## interstitial H near the interfaces of the Hf$_{0.5}$Zr$_{0.5}$O$_2$/SiO$_2$/Si(001) structure, 1.4 Å into the amorphous Hf0.5Zr0.5O2 from interface 3, the second interface of SiO2 with Hf0.5Zr0.5O2, bonded to 1 O at charge +1, bonded to 2 Hf + 1 Zr at charge -1
r²SCAN results
remark: one site in one model; includes a wider rearrangement of the stack; its depth differs with its charge; the same calculation in HSE06 missed its lab check
transition level above valence band of Si (+1/-1): 0.26 eV

## substitutional N on the O site in amorphous In-Zn-O (In:Zn = 1:2), O site originally coordinated by two Zn at 2.02 and 2.04 Å and two In at 2.09 and 2.16 Å
HISS results
remark: a learned potential made the glass; not checked against measurements, and a related check on crystals missed; one site in one model
transition level below conduction band (+1/-1): 0.83 eV
transition level above valence band (+1/-1): 2.11 eV

## a-In-Zn-O (cation ratio In:Zn = 1:5), O atom (bonded to 1 In and 3 Zn; 2.75 Å from the defect) at an O vacancy holding one H (charge -1; as H on metal; the missing O was bonded to 1 In and 3 Zn; nearest metals Zn at 1.8 Å, Zn at 2.2 Å, In at 2.3 Å, Zn at 2.5 Å and Zn at 3.1 Å)
HSE06 on r2SCAN geometries results
remark: such values missed their lab check; a learned potential made the glass; it may ionize in a larger cell; metals trap two of the electrons, and in HSE06 such forms are almost never as stable as charge +1
quadrupole coupling C_Q of ¹⁷O: 3.89 MHz

## the reactant complex of the gas-phase protolysis TaCl5 + N2H4 → Ta(NH2NH)Cl4 + HCl, singlet
r2SCAN-D4//ωB97X-D3(BJ) results
remark: not checked against measurements
enthalpy at 298 K relative to the separated reactants: -123.7 kJ/mol

## the reaction Ta((CH3)3CNH)N* → Ta((CH3)3CN)N* + H* on N-terminated ε-TaN(10-11)
RPBE//rev-vdW-DF2 results
remark: the barrier may be too low, as DFT didn't follow the whole path
activation barrier from the adsorbed reactant: 0.44 eV

## bare Ru(0001), tetrakis(dimethylamido)titanium adsorbed on a full inhibitor layer of (dimethylamino)trimethylsilane (bound by SiMe3(NMe2) → SiC5H14N* + ½ H2; 1.9 per nm²), 1.57 nm² cell, gas at 10 Pa
transition-state theory on rev-vdW-DF2//r2SCAN+rVV10 results
remark: not checked against measurements; with estimated vibrations
log10 of the equilibrium fractional coverage by the intact molecule, ignoring reactions (250 °C): -10.2

## the gas-phase reaction B(NHtBu)3 → B(NHtBu)2 + NHtBu
a collision-limit estimate on ωB97M-V//PBE0-D3(BJ) results
remark: not checked against measurements
log10 of an upper bound on the high-pressure rate constant in s⁻¹ (200 °C): -31.8
log10 of an upper bound on the high-pressure rate constant in s⁻¹ (300 °C): -22.5
log10 of an upper bound on the high-pressure rate constant in s⁻¹ (400 °C): -16.0

## amorphous HfO$_2$ with 6.7 OH/nm², methoxo(methyl)bis(methylcyclopentadienyl)hafnium adsorbed, 1.19 nm² of surface per supercell
r2SCAN+rVV10 results
remark: not checked against measurements; one patch of a glass that a learned potential made
molecular adsorption energy (negative if bound): -1.56 eV